Interstitial B (B_i) in cubic GaAs (in the lowest-energy configuration along its migration path) was studied in DFT (PBEsol) (remark: a rival form or path lies close; the same calculation in r2SCAN missed its lab check), where its P_min (q = +1, E_F at VBM), lowest principal value of the elastic dipole tensor P_ij (P > 0 for expansion) equals 1.3 eV, its intermediate principal double-force moment of the defect (elastic dipole, positive = expansive), charge +1, Fermi level at the top of the valence band equals 7.3 eV and its P_max(q = +1, E_F = E_VBM), largest eigenvalue of the elastic dipole tensor (positive = expansion) equals 15.3 eV.

Within HSE06 hybrid DFT, the complex formed by substitutional Si on the Ga site and substitutional N on the O site (SiGa–NO) in beta-Ga2O3 (space group C2/m, #12) (lowest-energy configuration for each charge state) (remark: the pair may not be bound; the supercell may bias an open shell's anisotropy; not checked against measurements) is found to have a P_min (q = +1, E_F at VBM), lowest principal value of the elastic dipole tensor P_ij (P > 0 for expansion) of -6.4 eV, an intermediate principal double-force moment of the defect (elastic dipole, positive = expansive), charge +1, Fermi level at the top of the valence band of -1.8 eV and a P_max(q = +1, E_F = E_VBM), largest eigenvalue of the elastic dipole tensor (positive = expansion) of -1.4 eV.

The complex formed by substitutional P on the Si site and substitutional B on the Si site (PSi–BSi) in quartz (SiO2) (space group P3221, #154) (lowest-energy configuration for each charge state) was studied in HSEsol (remark: not checked against measurements), where its lowest principal value of the force dipole tensor at defect charge q = 0 (positive when it dilates the crystal) equals -6.2 eV, its second-largest principal component of the elastic dipole tensor for charge state 0 (positive if the defect expands the lattice) equals -4.0 eV and its highest principal component of the elastic dipole tensor, P_max (charge state 0, positive for expansion of the host) equals 0.7 eV.

Within DD-r2SCAN, Mn on La's site in hexagonal La2O3 (space group P-3m1) (in its lowest form at each charge) (remark: the supercell may bias an open shell's anisotropy; not checked against measurements) is found to have a lowest principal value of the force dipole tensor at defect charge q = 0 (positive when it dilates the crystal) of -8.1 eV, a second-largest principal component of the elastic dipole tensor for charge state 0 (positive if the defect expands the lattice) of -2.3 eV and a highest principal component of the elastic dipole tensor, P_max (charge state 0, positive for expansion of the host) of 0.1 eV.

Within DD-r2SCAN, C on O's site next to F on O's site in HfO2 (space group Pca21) (in its lowest form at each charge) (remark: not checked against measurements) is found to have a P_min (q = -1, E_F at VBM), lowest principal value of the elastic dipole tensor P_ij (P > 0 for expansion) of 4.0 eV, an intermediate principal double-force moment of the defect (elastic dipole, positive = expansive), charge -1, Fermi level at the top of the valence band of 13.5 eV and a P_max(q = -1, E_F = E_VBM), largest eigenvalue of the elastic dipole tensor (positive = expansion) of 15.3 eV.

Within HSE06 hybrid DFT, substitutional Nb on the Mg site (NbMg) in magnesium oxide (MgO) (space group Fm-3m, #225) (lowest-energy configuration for each charge state) (remark: the supercell may bias an open shell's anisotropy; not checked against measurements) is found to have a P_min (q = +1, E_F at VBM), lowest principal value of the elastic dipole tensor P_ij (P > 0 for expansion) of 6.1 eV, an intermediate principal double-force moment of the defect (elastic dipole, positive = expansive), charge +1, Fermi level at the top of the valence band of 6.1 eV and a P_max(q = +1, E_F = E_VBM), largest eigenvalue of the elastic dipole tensor (positive = expansion) of 8.4 eV.

The complex formed by a single vacancy and a substitutional W dopant (VMo–WMo) in bcc Mo (in the lowest-energy configuration along its migration path) was studied in RPBE (remark: a rival form or path lies close; the same calculation in PBEsol missed its lab check), where its minimum principal component of the elastic dipole tensor (positive = expansive) equals -8.2 eV, its median of the three elastic dipole tensor eigenvalues (positive when the crystal tends to expand) equals -8.2 eV and its largest eigenvalue of the defect force-dipole tensor (positive when the defect expands the lattice) equals -8.1 eV.

Interstitial Al (Al_i) in β-Si3N4 (in the lowest-energy configuration along its migration path) was studied in DFT (PBEsol) (remark: not checked against measurements), where its P_min (q = +3, E_F at VBM), lowest principal value of the elastic dipole tensor P_ij (P > 0 for expansion) equals 0.9 eV, its intermediate principal double-force moment of the defect (elastic dipole, positive = expansive), charge +3, Fermi level at the top of the valence band equals 0.9 eV and its P_max(q = +3, E_F = E_VBM), largest eigenvalue of the elastic dipole tensor (positive = expansion) equals 3.2 eV.

Within r2SCAN meta-GGA, O on N's site next to a vacancy of N in Si2N2O (space group Cmc21) (in its lowest form at each charge) (remark: the supercell may bias an open shell's anisotropy; not checked against measurements) is found to have a P_min (q = -1, E_F at VBM), lowest principal value of the elastic dipole tensor P_ij (P > 0 for expansion) of -8.4 eV, an intermediate principal double-force moment of the defect (elastic dipole, positive = expansive), charge -1, Fermi level at the top of the valence band of 2.2 eV and a P_max(q = -1, E_F = E_VBM), largest eigenvalue of the elastic dipole tensor (positive = expansion) of 15.1 eV.

The complex formed by substitutional O on the N site and substitutional B on the Al site (ON–BAl) in wurtzite AlN (lowest-energy configuration for each charge state) was studied in DD-r2SCAN (remark: not checked against measurements), where its P_min (q = -1, E_F at VBM), lowest principal value of the elastic dipole tensor P_ij (P > 0 for expansion) equals -11.4 eV, its intermediate principal double-force moment of the defect (elastic dipole, positive = expansive), charge -1, Fermi level at the top of the valence band equals -8.1 eV and its P_max(q = -1, E_F = E_VBM), largest eigenvalue of the elastic dipole tensor (positive = expansion) equals 8.5 eV.

Within r2SCAN meta-GGA, interstitial O in 3C-SiC (space group F-43m) (in the lowest form on its migration path) (remark: depends on the cell's size; not checked against measurements) is found to have a lowest principal value of the force dipole tensor at defect charge q = 0 (positive when it dilates the crystal) of 2.5 eV, a second-largest principal component of the elastic dipole tensor for charge state 0 (positive if the defect expands the lattice) of 5.6 eV and a highest principal component of the elastic dipole tensor, P_max (charge state 0, positive for expansion of the host) of 35.7 eV.

Within HSE06 hybrid DFT, interstitial Br (Br_i) in zinc-blende SiGe (ordered phase of the alloy, lowest-energy point on the hopping path) (remark: a rival form or path lies close; not checked against measurements) is found to have a P_min (q = +1, E_F at VBM), lowest principal value of the elastic dipole tensor P_ij (P > 0 for expansion) of 6.0 eV, an intermediate principal double-force moment of the defect (elastic dipole, positive = expansive), charge +1, Fermi level at the top of the valence band of 8.1 eV and a P_max(q = +1, E_F = E_VBM), largest eigenvalue of the elastic dipole tensor (positive = expansion) of 30.1 eV.

Within DD-r2SCAN, interstitial H in ZnTe (space group F-43m) (in its lowest form at each charge) (remark: not checked against measurements) is found to have a P_min (q = -1, E_F at VBM), lowest principal value of the elastic dipole tensor P_ij (P > 0 for expansion) of 0.6 eV, an intermediate principal double-force moment of the defect (elastic dipole, positive = expansive), charge -1, Fermi level at the top of the valence band of 1.9 eV and a P_max(q = -1, E_F = E_VBM), largest eigenvalue of the elastic dipole tensor (positive = expansion) of 2.2 eV.

Al on Hf's site in HfZrO4 (space group Pc) (an ordered alloy, in its lowest form at each charge) was studied in r2SCAN meta-GGA (remark: not checked against measurements), where its P_min (q = -1, E_F at VBM), lowest principal value of the elastic dipole tensor P_ij (P > 0 for expansion) equals -6.6 eV, its intermediate principal double-force moment of the defect (elastic dipole, positive = expansive), charge -1, Fermi level at the top of the valence band equals -5.5 eV and its P_max(q = -1, E_F = E_VBM), largest eigenvalue of the elastic dipole tensor (positive = expansion) equals 3.3 eV.

Within HSE06 hybrid DFT, substitutional Mo on the Al site (MoAl) in sapphire (Al2O3) (lowest-energy configuration for each charge state) (remark: the supercell may bias an open shell's anisotropy; not checked against measurements) is found to have a P_min (q = +1, E_F at VBM), lowest principal value of the elastic dipole tensor P_ij (P > 0 for expansion) of 10.1 eV, an intermediate principal double-force moment of the defect (elastic dipole, positive = expansive), charge +1, Fermi level at the top of the valence band of 10.1 eV and a P_max(q = +1, E_F = E_VBM), largest eigenvalue of the elastic dipole tensor (positive = expansion) of 17.7 eV.

Within DD-r2SCAN, P on N's site next to P on N's site in wurtzite GaN (space group P63mc) (in its lowest form at each charge) (remark: not checked against measurements) is found to have a lowest principal value of the force dipole tensor at defect charge q = 0 (positive when it dilates the crystal) of 35.3 eV, a second-largest principal component of the elastic dipole tensor for charge state 0 (positive if the defect expands the lattice) of 36.4 eV and a highest principal component of the elastic dipole tensor, P_max (charge state 0, positive for expansion of the host) of 39.2 eV.